Simulation summary

Task: estimate the RPBE//rev-vdW-DF2 result for the elementary step cyclo[CH(CH3)CH2CH2CH2CH2CH2]* → cyclo[C(CH3)CH2CH2CH2CH2CH2]* + H* on the Mo(110) surface (remark: the reactant is unbound in this method, so this means little).
Answer: forward activation barrier from the adsorbed reactant 1.32 eV

Q: What does DFT-r2SCAN give for O trapped at a vacancy in Pt (Fm-3m) (O next to 3 Pt, including the vacancy's formation, O taken from H2O with release of H2) (remark: not checked against measurements; run without spin, though r2SCAN would give the crystal moments)?
A: The energy of solution ΔE_sol (ZPE not included) is 3.54 eV and the heat of solution with zero-point correction is 3.33 eV.

Task: estimate the HSE06 on r²SCAN geometries result for an O atom (neighbours Ga at 1.90 Å (which has 5 O), Ga at 1.91 Å (4 O), In at 2.25 Å (6 O), In at 2.43 Å (6 O); 3.97 Å from the defect) at an O vacancy (charge +2; the missing O was bonded to 1 In and 2 Ga; nearest metals Ga at 2.1 Å, In at 2.4 Å, Ga at 2.6 Å, In at 3.3 Å and In at 3.3 Å) in non-crystalline In-Ga oxide of metal composition In:Ga = 2:1 (remark: such values missed their lab check; a learned potential made the glass; the sign means little, as η is near 1).
Answer: nuclear quadrupole coupling constant C_Q of ¹⁷O 3.42 MHz and η (EFG) 0.89

Q: What does TASK give for a Si vacancy close to the SiO2/4H-SiC interface, SiO2 covering both polar faces of the 4H-SiC (within the 4H-SiC layer, 6.4 Å from its C-polar (000-1) face adjoining SiO2 at interface 2, site bonded to 4 C) (remark: one site in one model; the defect moves or rebonds away from this site; the same calculation in HSE06 missed its lab check)?
A: The thermodynamic transition level ε(+2/+1) relative to the 4H-SiC valence band maximum is 1.04 eV and the thermodynamic transition level ε(+1/-1) relative to the 4H-SiC valence band maximum is 1.39 eV.

Task: estimate the PBEsol on rescaled r²SCAN geometries result for a free-standing (001) nanofilm (thickness 0.64 nm) of RhSi (Pnma) (atomic layers: 8, termination: Si on Rh (both faces), unrelaxed first interlayer spacing: 0.93 Å, temperature: 300 K, current direction: [100]) (remark: not checked against measurements).
Answer: Sharvin conductance per width G_Sh/W at a Fermi-level offset of -0.2 eV 2.22 G₀/nm, Sharvin conductance per width G_Sh/W at a Fermi-level offset of -0.1 eV 2.93 G₀/nm, Sharvin conductance per width G_Sh/W at a Fermi-level offset of +0.1 eV 2.00 G₀/nm and Sharvin conductance per width G_Sh/W at a Fermi-level offset of +0.2 eV 1.82 G₀/nm

Q: What does HSE06-D3(BJ)//r²SCAN+rVV10 give for the etch step (*O)2SiF2 + COF2(g) → (*O)SiF3 + *OCOF (COF2 breaking the Si-O back bond; once the site has reacted with 1 HF) on a-SiO2 surface with OH coverage of 4.1 nm⁻² (Si site, starting coordination 2 F (1.57, 1.58 Å) + 2 O (1.59, 1.61 Å), rupture of the 1.61 Å bond, lateral cell area 1.45 nm²) (remark: r2SCAN+rVV10 missed its lab check on barriers; one patch of a glass that a learned potential made; one site of one small amorphous model; the surface is metastable, as it has a lower form)?
A: The E_act (adsorbed reactants → TS) is 2.10 eV, the E_TS (relative to separated reactants) is 1.57 eV and the reverse activation energy is 2.07 eV.

Q: What does r²SCAN+rVV10//rev-vdW-DF2 give for the elementary step SiF3N(CH3)2* + * → N(CH3)2* + SiF3* on Si-terminated TiSi2(111) in the C54 phase (remark: the same calculation in rev-vdW-DF2 missed its lab check; the barrier may be too low, as DFT didn't follow the whole path; DFT didn't follow the whole path)?
A: The forward activation barrier from the adsorbed reactant is 0.70 eV and the apparent activation energy relative to the gas-phase reactant is 0.16 eV.

Task: estimate the DFT-HSE06 result for C on Al's site next to C on Al's site in α-Al2O3 (R-3c) (in its lowest form at each charge) (remark: the supercell may bias an open shell's anisotropy; a charge isn't stable at this strain; not checked against measurements).
Answer: formation energy at -2% (001) biaxial strain relative to the unstrained crystal, charge state +4, Fermi level at the valence band maximum 121 meV

Q: What does r²SCAN-D4/SMD//B3LYP-D4 give for the aqueous cleavage of the Si-O bond of Si(OH)2-O in the ring Si(OH)2O(Si(OH)2O) (a cluster model of strained SiO2) by acid hydrolysis with H3O⁺ (3 extra explicit H2O, [etchant] = 1 M, associative alternative to the lowest pathway found) (remark: this method missed its lab check; probably too high, as the hydronium must stay beside the bond)?
A: The largest free energy barrier at 25 °C measured from the reactants or any preceding minimum is 51.4 kJ/mol.

Task: estimate the RPBE on r²SCAN+rVV10 geometries result for Ag adatom on free-standing 1L 1H-MoSe2 with one top-face Se atom exchanged for O (remark: the same calculation in r2SCAN+rVV10 missed its lab check).
Answer: maximum binding energy over all sites, relative to the free atom (positive = bound) 0.10 eV, ΔE_TS for atom permeation, referenced to the gas-phase atom 4.34 eV, energy of the lowest-energy site referenced to the adatom on the pristine sheet 0.06 eV and relative energy of the pass-through transition state (zero: adatom on pristine sheet) 4.50 eV

Task: estimate the CCSD(T)//ωB97X-D3(BJ) result for the fragmentation of gaseous Ir(O2CH) into Ir⁻ and O2CH upon electron attachment (remark: not checked against measurements; a ground state's spin is unsure).
Answer: reaction threshold energy from thermochemistry at 0 K 1.64 eV

Q: What does r²SCAN+rVV10 give for HfCl4 adsorbed on a full inhibitor layer of hexafluoroacetylacetone (enol) (bound by Hhfac → C5HO2F6* + ½ H2; 2.7 per nm²) on bare copper(111) (1.48 nm² surface unit cell)?
A: The nearest-neighbour distance from the molecule's Hf to inhibitor F is 3.23 Å, the height of the precursor Hf atom above the topmost heavy atom of the undisturbed layer is 1.9 Å and the Bader charge of the adsorbate is 0.03 e.